At the DFT-PBEsol level, Ag2 Ca1 P2 Sr1 (space group P-3m1) shows a B$_{0}$ of 67 GPa. At the MACE-MPA-0 (machine-learned potential) level, Co2 Fe1 Ni1 Zr8 (space group P422) (1/1 SL) shows a B$_{0}$ of 119 GPa. According to PET-OMat-S (machine-learned potential), BaCoRhAs2 (space group I-4m2) has a B$_{0}$ of 62 GPa. According to SevenNet-0 (machine-learned potential), Zr2GaC (space group R3m) has a B$_{0}$ of 117 GPa.